Simulation summary

Formula; Space group; Case; Method; Remark; ⟨vF⟩ [×10⁵ m/s]
Mg4Rh7As6; Im-3m; r2SCAN-optimized geometry; GGA-PBEsol; -; 3.74
NaSn5; P-421m; r2SCAN structure; HSE; -; 13.0
Ag3BO3; R32; r2SCAN structure; r²SCAN with spin–orbit coupling; the lattice has imaginary phonons at 295 K in one or more functionals; 3.59
Laves phase CsBi2; Fd-3m; r2SCAN structure; r²SCAN with spin–orbit coupling; without dispersion, so weakly bound layers or chains may lie too far apart; 7.74
RhBi3; Pnma; DFT-r2SCAN optimised structure, b0 < a0 < c0; GGA-PBEsol; without dispersion, so weakly bound layers or chains may lie too far apart; 4.77
Cs2Cu5Se4; Cmcm; r2SCAN cell and atomic positions, with b > c > a; GGA-PBEsol; -; 2.77
LaCoAl4; Pmma; r2SCAN structure, axes b < c < a; HSE; -; 4.82
LaNi4Si; Cmmm; at the r2SCAN equilibrium geometry, lattice constants ordered c < a < b; GGA-PBEsol; -; 3.65
BaPdSi3; I4mm; r2SCAN-optimized geometry; r²SCAN with spin–orbit coupling; -; 7.84
ScRu6P4; P-6m2; r2SCAN-optimized geometry; HSE; -; 4.72
SrNiGe2; Cmcm; at the r2SCAN equilibrium geometry, lattice constants ordered c < a < b; r²SCAN; -; 5.82
δ-tungsten carbide; -; r2SCAN-optimized geometry; HSE; -; 6.74
K2Hg7; P-3m1; r2SCAN-optimized geometry; r²SCAN with spin–orbit coupling; -; 7.36
ZrAl3-type Pd3In; -; r2SCAN-optimized geometry; r²SCAN with spin–orbit coupling; -; 6.28
LaOs4As12; Im-3; r2SCAN structure; HSE; -; 3.25
Pd5TlAs; P4/mmm; r2SCAN-optimized geometry; GGA-PBEsol; -; 6.77
Y4Rh9Si5; R-3m; r2SCAN-optimized geometry; r²SCAN; -; 4.45
LaNi9Si2; I41/amd; r2SCAN-optimized geometry; r²SCAN with spin–orbit coupling; -; 2.88
Li4RhH5; I4/mmm; r2SCAN-optimized geometry; LAK; -; 6.73
B33 ZrAl; -; r2SCAN cell and atomic positions, with b > c > a; r²SCAN with spin–orbit coupling; -; 5.34
LaAuGe; P63mc; r2SCAN-optimized geometry; r²SCAN with spin–orbit coupling; -; 4.05
B2 CuBe; -; r2SCAN-optimized geometry; LAK; -; 12.2
LuZnSn2; P4/nmm; r2SCAN-optimized geometry; GGA-PBEsol; -; 8.34
Ca2Ni3Ge2; Pmma; r2SCAN structure, axes b < c < a; LAK; -; 3.44